second transition state in the aqueous cleavage of the Hf-N bond of Hf(OH)3-NHHf(OH)3 (a cluster model of the oxidised surface of a nitride of Hf) by HF2⁻, 3 further explicit waters, etchant at 1 mol/L, a path on which the metal first binds the new group; at this point: Hf-F forms by B3LYP-D4/C-PCM -> Hf–N distance to the leaving group 2.288 Å, imag. freq. (abs. value) 124 cm-1, r(Hf–F, forming) 2.745 Å, angle θ between the incipient bond and the bond to the leaving group (LG) 67 deg
uncovered (110) surface of GeO2 with the rutile structure, ordered monolayer of the phosphonic acid C10H6F17O3P (R-PO(OH)2 → RPO3H* + H*, R = 1H,1H,2H,2H-perfluorodecyl, H* on a surface anion), 2.8 molecules per square nanometre, with 1 in the computational cell by rev-vdW-DF2 (remark: this kind of calculation missed its lab check; sensitive to the slab's thickness; such changes were mostly too negative) -> coating-induced vacuum level shift without band bending -0.93 eV
reaction MoCp(CO)2(NO)* → Mo(CO)2(NO)* + (Cp)* on Mo(110) precovered with 4.6 NH per nm², periodic surface cell of 1.75 square nanometres by RPBE//rev-vdW-DF2 (remark: an adsorbed state may be short-lived; the barrier may be far too high, as the path may not begin at the reactant's lowest pose; DFT didn't follow the whole path) -> energy barrier for the surface reaction from the adsorbed initial state 2.62 eV
Zn diffusion along the Σ3 (111)[1-10] symmetric tilt grain boundary in fcc Cu by PBEsol (remark: the same calculation in r2SCAN missed its lab check) -> energy of the segregated solute minus that at its most stable site in bulk Cu -0.01 eV